DFT results

Hf2TiN [R-3m]
functional: r²SCAN
ΔH$_f$: -0.9 eV per atom